First-principles data

formula & space group & system & method & remark & result \\
\hline
ZrAl$_3$ (zirconium trialuminide) & #139 & (103)-oriented surface, outer planes as cut: Al/Al/Al/Al at depths of 0.0/0.4/0.8/1.2 Å, number 2 by rising energy of 2 such terminations, which differ deeper down, axes: 4.0 × 4.0 × 17.3 Å & RPBE//rev-vdW-DF2 & not checked against measurements & E$_{surf}$ (at mid-range chemical potentials) 1.4 J/m2 \\
the gas-phase reaction SnCl3(acac) → SnCl2(acac) + Cl & - & acac: acetylacetonato & r2SCAN-D4//PBE0-D3(BJ) & - & bond strength as the dissociation enthalpy at T = 298 K 337.1 kJ/mol \\
wurtzite Al$_{0.67}$Sc$_{0.33}$N with 16.7% La on the cation sublattice & - & film orientation (0001), +3% biaxial strain, Al$_{24}$Sc$_{16}$La$_8$N$_{48}$ simulation cell, one quasi-random structure & r2SCAN+rVV10 & - & average effective coordination number of Al 3.9; average bond length of Al 1.939 Å; average effective coordination number of Sc 4.1; average bond length of Sc 2.138 Å; average effective coordination number of La 4.3; average bond length of La 2.402 Å \\
SiBrI* dissociation into SiI* and Br* on the Si-terminated C49-TiSi$_2$(021) surface (a < c < b) & - & - & harmonic transition-state theory on r2SCAN+rVV10//rev-vdW-DF2 & the same calculation in rev-vdW-DF2 missed its lab check on barriers; the surface itself rearranges & log10 of the forward rate constant in s⁻¹ at 200 °C 10.0; log10 of the forward rate constant in s⁻¹ at 300 °C 10.4; log10 of the forward rate constant in s⁻¹ at 400 °C 10.7; log10 k$_b$ (s⁻¹ per site, unit coverages) at 300 °C 2.1 \\
an isolated pair of neutral N and Ar atoms & - & lowest electronic state found, spin-unrestricted & scalar-relativistic r2SCAN & - & net unpaired electron count at an internuclear distance of 1.4 Å 1; net unpaired electron count at an internuclear distance of 1.5 Å 1; net unpaired electron count at an internuclear distance of 1.6 Å 1; net unpaired electron count at an internuclear distance of 1.8 Å 1; net unpaired electron count at an internuclear distance of 2 Å 3; net unpaired electron count at an internuclear distance of 2.2 Å 3 \\
β-Ga2O3 & C2/m & vacancy on O's site, threefold (two tetrahedral Ga neighbors) O site, charge +2, no free-carrier scattering, 1e20 defects/cm³ & r2SCAN + T-matrix and Boltzmann transport & this method missed its lab check on dopants that give free carriers; the defect's scattering is probably a little low; the longest shear waves are probably too slow; a lower structure may have been missed; this charge state may not be the stable one & ⟨τ$_{ph}$-def⁻¹⟩ at 1 THz 0.64 ns⁻¹ \\
Ta in place of Hf paired with N in place of O at the 180° domain wall on (010) in polar orthorhombic (Pca21) Hf0.5Zr0.5O2 & - & tetragonal pattern: kept, polar layers: in register, cation order: alternating planes along c, defect charge: 0, positions in nonpolar parent cell: (0, 0, 0) and (0.25, -0.25, 0.25), O site coordination: 3, wall area per defect: 53 Å² & PBEsol on r2SCAN+rVV10 geometries & not checked against measurements; the wall slides freely from some places & energy of attraction between the defect and the domain wall (negative if they repel) 0.135 eV \\
InGaZnO$_4$ in the amorphous phase & - & H atom (neighbours Ga at 1.63 Å (which has 3 O), Zn at 1.84 Å (4 O); nearest O at 2.60 and 2.67 Å) at an O vacancy holding one H (charge +1; as H on metal; the missing O was bonded to 1 In, 1 Ga and 1 Zn; nearest metals Zn at 2.0 Å, Ga at 2.0 Å, In at 2.5 Å, Ga at 2.7 Å and Ga at 3.1 Å) & r2SCAN & such values missed their lab check, which had only other elements; a learned potential made the glass & C_Q(²H) 0.057 MHz; electric-field-gradient (EFG) asymmetry η 0.47 \\
hydroxylated bixbyite Y2O3(111), with 3.1 bridging OH per nm², after replacing 1.0 OH per nm² by Cl & - & 1.94 nm² cell & rev-vdW-DF2//r2SCAN+rVV10 & - & change in the vacuum level from the unmodified surface, with potentials aligned deep in the slab 0.66 eV \\
a free-standing (111) film of 2 cation layers cut from cubic (Fm-3m) HfO2 & - & bare & r2SCAN+rVV10 & this method missed its lab check & cation interlayer relaxation Δd_1,2 vs. bulk (counted from the surface inward, top and bottom averaged) -2.8 % \\
α-cristobalite SiO2(101) with 4.9 Si-H per nm² & - & recoil ejection of SiH from the surface, kick along the outward normal to the group SiH as a whole, which has 3 Si-O bonds to the surface and whose Si lies 1.35 Å below the highest atom, 1.63 nm² cell at 0 K, one trajectory after a recoil of 23.13 eV & r2SCAN molecular dynamics & - & potential energy change at 4.42 fs 3.00 eV; potential energy change at 9.01 fs 8.10 eV; potential energy change at 14.61 fs 12.49 eV; potential energy change at 21.82 fs 14.83 eV; potential energy change at 30.76 fs 15.72 eV; potential energy change at 42.21 fs 16.99 eV \\
gaseous P(O)H & - & name: hydridooxophosphorus & binary-encounter-Bethe (BEB) theory on Hartree-Fock orbitals with an ωB97M-V threshold & not checked against measurements & ⟨σ$_{ion}$ v⟩ for Maxwellian electrons at kT_e = 2 eV 1.1e-16 m³/s; ⟨σ$_{ion}$ v⟩ for Maxwellian electrons at kT_e = 3 eV 8.8e-16 m³/s; ⟨σ$_{ion}$ v⟩ for Maxwellian electrons at kT_e = 5 eV 5.9e-15 m³/s; ⟨σ$_{ion}$ v⟩ for Maxwellian electrons at kT_e = 10 eV 3.2e-14 m³/s \\
reaction Ni(Cp)* → Ni* + (Cp)* on Ni/Si-terminated NiSi(111) & - & - & harmonic transition-state theory on optB88-vdW//rev-vdW-DF2 & the same calculation in rev-vdW-DF2 missed its lab check on barriers & log10 of the forward rate constant in s⁻¹ at 200 °C 1.9; log10 of the forward rate constant in s⁻¹ at 300 °C 3.8; log10 of the forward rate constant in s⁻¹ at 400 °C 5.1; log10 k$_b$ (s⁻¹ per site, unit coverages) at 300 °C 3.2 \\
Si(100)-(2×1):Cl with Cl–Si–Si–Cl dimers & - & surface Cl atom (bonded to Hf of the adsorbate; 0.9 Å below the adsorbate-free surface's top heavy atom) beside reacted Hf(OMe)4 (turned into C4H12Cl2HfO4 (with Cl2 from the slab, on Si)), at a coverage of 0.85/nm² & r2SCAN+rVV10 & other products may be lower & d(Cl–Hf_ads) 2.50 Å \\
gas-phase reaction Al(OMe)3 + H2O → Al(OH)(OMe)2 + MeOH & - & - & ωB97M-V//PBE0-D3(BJ) & not checked against measurements & ΔH(298 K) of reaction -2.6 kJ/mol; Gibbs free energy of reaction at 298 K and 1 bar -8 kJ/mol; Gibbs free energy of reaction at 500 K and 1 bar -14 kJ/mol; Gibbs free energy of reaction at 700 K and 1 bar -20 kJ/mol \\
gas-phase ZrCl$_2$(OH)$_2$ fragmentation yielding ZrCl$_2$(OH) and OH & - & - & PBE0-D3(BJ)//ωB97X-D3(BJ) & not checked against measurements & bond dissociation energy (BDE) at 0 K 5.25 eV \\
amorphous In-Ga-Zn oxide (In:Ga:Zn = 10:1:1) & - & O atom (bonded to 4 In at 2.09 to 2.29 Å), defect-free, quenched sample 4 & LAK on r2SCAN geometries & such values missed their lab check; a learned potential made the glass & NQCC C_Q for ¹⁷O 1.99 MHz \\
gas-phase reaction Pb(NEt2)2 → Pb(NHEt)(NEt2) + C2H4 & - & - & PBE0-D3(BJ) & not checked against measurements & ΔH(298 K) of reaction 76.5 kJ/mol; entropy of reaction, ΔS$_{rxn}$ (T = 298 K, P = 1 bar) 168 J/(mol K) \\
otherwise H-covered In0.25Ga0.75N(0001) & - & reaction NH2* + H* → NH3(g) (recombinative desorption) at two neighbouring top atoms (Ga-NH2 and Ga-H), H on three top atoms in four, 1.11 nm² cell & transition-state theory on RPBE//r2SCAN+rVV10 & r2SCAN+rVV10 missed its lab check on barriers; one random arrangement of the alloy; the products lie above the transition state & log10 of the rate constant in s⁻¹ at 700 °C 6.9; log10 of the rate constant in s⁻¹ at 900 °C 8.0; log10 of the rate constant in s⁻¹ at 1100 °C 8.7 \\
Ge DB (Ge_2Si back-bonded) near SiO$_2$/relaxed Si$_{0.25}$Ge$_{0.75}$(001) & - & 0.5 Å into the Si0.25Ge0.75 from interface 2, total charge 0, reaction: Ge• + H2 → Ge-H + H & RPBE & one path at one site in one model; the released atom ends up bonded, not free; the reactants have a lower arrangement; the same calculation in HSE06 missed its lab check & activation barrier in the forward direction 0.21 eV; ΔE = E$_{final}$ − E$_{initial}$ -0.54 eV \\
H-terminated Si(001)-(2×1) with one As atom in the nearest equivalent surface site not bonded to the reaction site & - & reaction H* + H* → H2(g) (recombinative desorption) at the two atoms of one dimer (Si-H and Si-H), H-free As, 2.36 nm² cell & RPBE//r2SCAN+rVV10 & r2SCAN+rVV10 missed its lab check on barriers & E$_a$ 2.53 eV; E$_a$,rev (from adsorbed products) 0.67 eV \\
the reaction CH3CH(CH)NCH* → CH3CHCH* + HCN* on Al/Co-terminated CoAl(110) & - & - & optB88-vdW//rev-vdW-DF2 & the same calculation in rev-vdW-DF2 missed its lab check & forward barrier E$_a$,fwd, referenced to the adsorbed reactant 0.58 eV \\
In$_2$PtSr & #63 & r2SCAN-relaxed structure, a < c < b & HSE06 & - & a-axis ρ₀λ figure of merit in the constant-mean-free-path approximation 19.4 ×10⁻¹⁶ Ω m²; b-axis ρ₀λ figure of merit in the constant-mean-free-path approximation 26.1 ×10⁻¹⁶ Ω m²; c-axis ρ₀λ figure of merit in the constant-mean-free-path approximation 14.0 ×10⁻¹⁶ Ω m²; ρλ product (constant mean free path, from the direction-averaged conductivity) 18.6 ×10⁻¹⁶ Ω m² \\
polar orthorhombic (Pca21) HfO2 with uncompensated vacancies on 3.12% of the O sites & - & (001) film at 0% biaxial strain, Hf32O62 cell, uniform polarization reversal with oxygen crossing the cation planes, through Pbcm & r2SCAN+rVV10 & - & average anion displacement relative to the cations 0.693 Å; average dynamical charge per anion along the switching path -2.05 e \\
bixbyite indium(III) oxide & #206 & N substituting for O adjacent to N substituting for O (N$_\text{O}$–N$_\text{O}$), charge +1, spin 1/2, about C2 symmetry, nucleus: N with 1 N at 1.40 Å and 3 In at 2.22 to 2.30 Å, part of the defect and with the most spin, mean of 2 alike & PBEsol on HSE06 geometries & - & isotropic ¹⁴N hfcc 11.6 MHz; axial part b of the ¹⁴N hyperfine interaction (A∥ = a$_{iso}$ + 2b) 20.4 MHz; ¹⁴N quadrupole coupling constant e²qQ/h -3.57 MHz; spin-up minus spin-down electron count in the atom's Voronoi cell 0.407 electrons \\
cubic boron nitride & - & Si substituting for N (Si$_\text{N}$), charge state -1 & PBEsol & - & diagonal element of the isotropic on-site force-constant matrix of Si 45.8 eV/Å² \\
Al$_3$V (vanadium trialuminide) & #139 & Al-on-vanadium antisite defect (Al$_\text{V}$), TiAl3 prototype, Pearson symbol tI8 & RPBE + defect scattering theory & not checked against measurements; only the initial slope, as a whole at.% may add far less; may not be converged with the cell's size & Δρ$_0$,avg/c in the dilute limit 183 μΩ cm per at.% \\
gas-phase dissociation Sc(MeCp)3 → Sc(MeCp)2 + MeCp & - & - & B2GP-PLYP-D3(BJ)//ωB97X-D3(BJ) & not checked against measurements & bond dissociation energy (BDE) at 0 K 3.31 eV \\
porous low-k organosilicate glass (SiCOH) with two methyl groups per three Si atoms (simulated as Si$_{27}$C$_{18}$O$_{45}$H$_{54}$) & - & reaction Si-CH3 + NH3 → Si-NH2 + CH4 of one molecule with one Si-CH3 bond, attack at the Si of one SiO3C1 unit, 1.84 Å bond taken as typical, leaving C attached to 3 H and 1 Si at 111°, 111° and 112° to this bond & r2SCAN+rVV10 & barely checked against measurements; the glass is a bond-switching model; probably about 0.2 eV too low, to judge by coupled cluster on molecules & transition state energy E$_{TS}$ (referenced to the free gas and pristine glass) 2.23 eV; reaction barrier measured from the molecule's most stable state beside the bond 2.51 eV \\
the reaction Co(acac)* → Co(CH3C(O)CHC(CH2)O)* + H* on Co(0001) & - & acac: acetylacetonate & rev-vdW-DF2 & this method puts whole depositions too far uphill & reaction energy at infinite separation of the adsorbed species -0.40 eV \\
AlAs (aluminum arsenide) & - & Na in an interstitial position (Na$_\text{i}$), under the most favourable growth conditions for the dopant, Δμ_Na = -0.49 eV relative to the elemental phase & r2SCAN with HSE06 band edges + a hydrogenic model with r2SCAN's band mass & a lower state may be missing; not checked against measurements & defect formation energy at the valence band maximum (q = 0) 2.25 eV \\
(0001) surface of wurtzite CoO bearing 5.7 bridging OH groups per square nanometre, representing cobalt native oxide & - & reaction O-H* + Hf(OiPr)4 → O-Hf(OiPr)3* + iPrOH (Hf(OiPr)4 = tetraisopropoxohafnium), surface cell area 1.40 nm² & r2SCAN+rVV10 & not checked against measurements & reaction energy with the products still adsorbed, referenced to the separated reactants -2.66 eV; overall energy change of reaction from isolated reactants to isolated products -2.07 eV; byproduct desorption energy, E$_{des}$ 0.59 eV \\